formula; symmetry; system; method; result
PtNi3Al4; I4/mmm, #139; In-for-Al substitution (In_Al), substitution level 1/16; DFT (r2SCAN); "lattice constant a 4.129 Å; unit cell dimension c 11.90 Å; mean dopant-site bond length (CN = 14) 2.778 Å; per-atom volume change ΔV/V0 1.827 %"
Y4Zr3O12; P-1, #2; -; hybrid DFT (HSE06); "lattice constant a 6.298 Å; b-axis length 6.353 Å; unit cell dimension c 6.544 Å"
Mn6IrCo; P-6m2, #187; -; DFT (r2SCAN); "lattice constant a 5.040 Å; unit cell dimension c 3.956 Å"
HfRuGe; Cc, #9; Sn-for-Ge substitution (Sn_Ge) (next to 3 Hf and 6 Ru), substitution level 1/12; DFT (r2SCAN); "lattice constant a 10.10 Å; b-axis length 11.62 Å; unit cell dimension c 6.751 Å; mean dopant-site bond length (CN = 9) 2.746 Å; per-atom volume change ΔV/V0 1.389 %"
MgZn3S2Se2; P3m1, #156; Ga-for-Zn substitution (Ga_Zn) (site 4 of 6), substitution level 1/18; DFT (r2SCAN); "lattice constant a 3.971 Å; unit cell dimension c 25.90 Å; mean dopant-site bond length (CN = 4) 2.470 Å; per-atom volume change ΔV/V0 0.861 %"
PdCu2Al3; P4/mmm, #123; -; DFT (r2SCAN); "lattice constant a 3.021 Å; unit cell dimension c 8.780 Å; density 6.518 g cm⁻³; mean NN distance 2.578 Å; mean nearest-neighbour (NN) distance of palladium for a coordination number of 14 2.788 Å"
ScRu2RhGa4; R-3m, #166; Sn-for-Ga substitution (Sn_Ga) (next to 6 Ga, 1 Rh, 4 Ru and 3 Sc), substitution level 1/16; DFT (r2SCAN); "lattice constant a 4.239 Å; unit cell dimension c 23.22 Å; mean dopant-site bond length (CN = 14) 2.995 Å; per-atom volume change ΔV/V0 3.899 %"
Y3GeTe2; C2/m, #12; -; DFT (r2SCAN); "lattice constant a 7.435 Å; b-axis length 12.87 Å; unit cell dimension c 7.514 Å"